First-principles data

NiPt3Ge2Si2 in Pm / SevenNet-0 (machine-learned potential) / V/N 15 Å3/atom
Zr2NTe in Pmm2, +3% biaxial strain in the (100) plane / PET-OMAD-S (machine-learned potential) / V/N 19 Å3/atom
ZnCo3Si5 in P3m1, (0001) in-plane biaxial strain of +1.2% / PET-OMAD-S (machine-learned potential) / V/N 13 Å3/atom
La4Y2O9 in C2/m, +0.8% biaxial strain in the (001) plane / PBE / V/N 16 Å3/atom